Calculated properties

Within PBEsol, a (001) surface slab of CaO2 (approximately 14 Å thick, with Ba on the outermost Ca sites) is found to have a mean distance to the closest neighbouring atom of 1.776 Å, a thickness t measured between outermost atomic centres of 11.94 Å and a substituent–host NN distance in the slab of 2.424 Å.
Within PBEsol, Mg2ZnO3 (010) (Ama2, no. 40) (slab thickness = 11.9 Å) is found to have a valence band maximum below the vacuum level of 5.68 eV.
Ge2Si3 (C2/c, no. 15) was studied in HSEsol, where its computed minimum direct band gap equals 1.791 eV.
Sc2Te3 (C2/m, no. 12) was studied in PBEsol (remark: without LO-TO splitting), where its top zone-centre optical mode equals 257 cm⁻¹.
Within r2SCAN, ReB2-type WB2 (10-10) (slab thickness = 5.0 Å) is found to have an average DOS within approximately ±0.2 eV of the Fermi level of 0.479 states/eV per atom.
Ba2TiPbO6 (Fm-3m, no. 225) was studied in HSE06, where its computed maximum bandgap in the neighbourhood of the Fermi energy equals 2.906 eV and its computed E_LUMO − E_HOMO equals 2.906 eV.
Pb6STe5 (10-10) (P-3m1, no. 164) (slab thickness = 3.9 Å) was studied in vdW-DF-cx (remark: doubtful: it includes the strain energy of another functional's geometry), where its E_surf equals 0.57 J/m².
Cd2SeTe (P4/nmm, no. 129) was studied in r2SCAN, where its lattice parameter a equals 4.176 Å, its lattice parameter c equals 11.81 Å, its crystallographic density Dx equals 6.956 g/cm^3, its mean distance to the closest neighbouring atom equals 2.829 Å and its min. internuclear distance equals 2.765 Å.